DFT results

V3Si (Pm-3n), randomly placed Si vacancies, 6.2 per 100 lattice sites, or 25% of the Si sites, begun with parallel moments
functional: LDA on PBEsol geometries
remark: many defects may have changed form on relaxing
mean size of an atom's magnetic moment: 0.00 μB
largest size of an atom's magnetic moment: 0.00 μB